Simulation summary

Q: What does vdW-DF-cx give for AuBiF4 (Cmmm, no. 65) (remark: doubtful: it includes the strain energy of another functional's geometry)?
A: The E_form is -1.51 eV per atom.

Q: What does PBE give for AlAuCdSe4 (R3m, no. 160)?
A: The E_form is -0.31 eV per atom.